ReW₇C₈ [P6̄m2, hexagonal] was studied in r2SCAN meta-GGA, where its energy released upon reaction with solid Ni equals 0.02 eV per Ni atom and its weight gain in the first step of nickel uptake equals 1.2 %.